[r2SCAN-D4//ωB97X-D3(BJ)] gas-phase dissociative electron attachment e⁻ + Hthd → thd⁻ + H, parent molecule: 2,2,6,6-tetramethyl-3,5-heptanedione (enol), thd: the neutral radical of the 2,2,6,6-tetramethyl-3,5-heptanedionato ligand (remark: not checked against measurements): 0 K thermochemical threshold energy = 1.26 eV
[r²SCAN] amorphous oxide with a metal composition of In:Ga:Zn = 4:1:1, In atom (bonded to 6 O; to 5 O without the defect; 3.14 Å from the defect) at interstitial H (charge -1; as a hydroxyl; nearest metals Ga at 2.5 Å, In at 2.6 Å, In at 2.7 Å, Ga at 2.8 Å and In at 3.1 Å) (remark: such values missed their lab check, which had only other elements; a learned potential made the glass; metals trap two of the electrons, and in HSE06 such forms are almost never as stable as charge +1; includes a lasting rearrangement of the glass; the sign means little, as η is near 1): indium-115 quadrupolar coupling C_Q = -168 MHz, quadrupolar asymmetry = 0.99
[rev-vdW-DF2] solid Rh(C11H18P)(CO) (C11H18P has SMILES CCP(CC)CCc1cc[cH-]c1), molecular crystal, space group Pna21, 4 formula units per primitive cell: D_calc = 1.670 g cm⁻³, shortest lattice parameter = 9.886 angstrom, length of the second-longest crystallographic axis = 10.988 angstrom, max(a, b, c) = 11.432 angstrom
[r2SCAN+rVV10] a-Si3N4 surface bearing 4.3 NH2 groups and 4.3 NH groups per nm², full inhibitor layer of pyrrole (bound by pyrrole → C4H4N* + H*, opening a bond of the surface), supercell area 1.16 nm², surface density 1.7 molecules per nm² (remark: this method missed its lab check on layers' densities and losses; one more molecule would fit; one patch of a glass that a learned potential made; sensitive to the site; the slab has a lower form; this layer may not form): layer-averaged reaction energy per molecule = -1.58 eV, energy change on re-adsorption of the most loosely bound inhibitor molecule = -1.13 eV
[RPBE//rev-vdW-DF2] the reaction cyclo[C(CHCH2)CHCHCHCH]* + O* → cyclo[C(CHCH)CHCHCHCH]* + OH* on Ru(10-11): activation energy Ea (reference: reactants adsorbed separately) = 1.43 eV
[GGA-PBEsol] Ge-doped t-ZrO2 (P42/nmc, 9.38% Ge on cation sites), fully relaxed, single Zr29Ge3O64 SQS (remark: the same calculation in r2SCAN+rVV10 missed its lab check; the cell is held, and may deform if free): average clamped static dielectric constant = 34.8, ε_min^S (static, smallest principal value) = 24.0, intermediate principal low-frequency dielectric constant at constant strain, ionic plus electronic = 37.4, highest principal static relative permittivity at constant strain = 43.0
[transition-state theory on r2SCAN+rVV10] amorphous SiO2 with 4.1 OH per nm², dimethylbis(methylcyclopentadienyl)hafnium adsorbed on a full inhibitor layer of bis(dimethylamino)dimethylsilane (bound by SiMe2(NMe2)2 + H* → SiC4H12N* + C2H7N; 2.1 per nm²), less one molecule per cell,, 1.45 nm² cell, gas at 10 Pa (remark: not checked against measurements; one patch of a glass that a learned potential made; the reference layer relaxed to a lower form; the slab has a lower form; with estimated vibrations): log10 of the equilibrium fractional coverage by the intact molecule at 250 °C, ignoring reactions = -7.0
[PBEsol on r2SCAN+rVV10 geometries] a shorted capacitor of polar (Pca21) Hf0.5Zr0.5O2 (111) between Ru(0001) electrodes, 6 cation planes thick, ordered alloy, hcp Ru strained to fit the film, abrupt single-domain model, polarization counted from cubic fluorite, polarized from bottom to top, with one added O atom in the top electrode, one per 45 Å², neutral cell (remark: not checked against measurements): formation energy of the added O (relative to O2 at 0 K, uncorrected) = 0.10 eV